| Compound | Symmetry | Case | measured | Functional | Remark | Surface energy [J/m²] |
|---|---|---|---|---|---|---|
| ReWB | No. 69 | (110) surface plane, 6.1 Å slab | - | DFT-PBE | - | 3.21 |
| wurtzite GaAs | - | (10-10) surface plane, 10.6 Å slab | GaAs (F-43m): surface energy = 0.76 J/m² (single crystal, (110) face, double cantilever beam) | RPBE | doubtful: it includes the strain energy of another functional's geometry | 0.41 |
| TiHfO4 | No. 31 | (100) surface plane, 7.8 Å slab | - | DFT-PBEsol | - | 0.53 |
| ScCu2N2I | No. 119 | (100) surface plane, 6.1 Å slab | - | SevenNet-l3i5 (machine-learned potential) | - | 0.36 |
| CaSb2 | No. 11 | (010) surface plane, 10.7 Å slab | - | DFT-PBE | - | 0.55 |
| α-quartz SiO2 | No. 154 | (10-10) surface plane, 7.1 Å slab | surface energy = 1.03 J/m² (quartz, single crystal, (10-10) face, fracture surface energy, may include dissipation, double cantilever beam cleavage) | LAK | doubtful: it includes the strain energy of another functional's geometry | 2.77 |
| MnCrTe2 | No. 164 | (10-10) surface plane, 10.6 Å slab | - | MACE-MPA-0 (machine-learned potential) | - | 0.37 |
| Al4Eu | No. 139 | (100) surface plane, 4.3 Å slab | - | DFT-PBE | - | 0.96 |
| TiWO4 | No. 119 | (100) surface plane, 3.9 Å slab | - | DFT-PBEsol | - | 0.90 |
| Ag3KSe2 | No. 12 | (110) surface plane, 8.5 Å slab | - | DFT-PBE | - | 0.14 |
| InB3P2Sb2 | No. 160 | (11-20) surface plane, 7.4 Å slab | - | PET-OMat-S (machine-learned potential) | - | 0.61 |
| Cu2Rh | No. 139 | (001) surface plane, 10.9 Å slab | - | DFT-PBEsol | - | 2.21 |